Simulation summary

crystal & symmetry & theory & remark & result \\
\hline
MoPd6Al & P4/mmm & r²SCAN & - & formation enthalpy -0.3 eV atom⁻¹ \\
Al₃Cr₂ & P4₁32, No. 213 & r²SCAN & With all its spins parallel, the crystal lies 270 meV per spin above this order in r2SCAN, which is far less than in the model. So its spins don't follow the model, and none of these values can be relied on & average spin moment ms per Cr site including the moments it induces 2.55 μ_B \\
Fr2Gd4Cu4S9 & C2/m & r²SCAN & - & atomic volume 24 Å^3/atom \\
CsRb2Sb2Cl9 & P-3m1 & r²SCAN+rVV10 & - & splitting of the top two valence bands 2.05 eV \\
HoPr₂Na₃Se₆ & C2/m, No. 12 & HSE & 4f levels left out & calculated band gap 2.5 eV \\
ZnRh₅Sc₂Si₂ & P4/mbm, No. 127 & r²SCAN & - & Sc 3d partial density of states at the Fermi level per eV per Sc atom 0.21; Rh 4d partial density of states at the Fermi level per eV per Rh atom 0.14; Zn 3d partial density of states at the Fermi level per eV per Zn atom 0.004; Si 3p partial density of states at the Fermi level per eV per Si atom 0.084 \\
Al₉CuSc₂ & P4/mmm, No. 123 & r²SCAN & - & shear elastic modulus 59.6 GPa; Young's modulus 148 GPa; Poisson coefficient 0.24; calculated density 3.36 g/cm3; bulk modulus B 95.4 GPa; universal anisotropy index A^U 0.09 \\
ZnHf₆Se₂ & P6̄2m, No. 189 & r²SCAN & - & number of electrons in occupied 5d states per Hf atom 3.3; band center ε_5d − EF of occupied Hf states -2.26 eV; number of electrons in occupied 3d states per Zn atom 9.9; band center ε_3d − EF of occupied Zn states -7.80 eV; number of electrons in occupied 4p states per Se atom 4.3; band center ε_4p − EF of occupied Se states -6.17 eV \\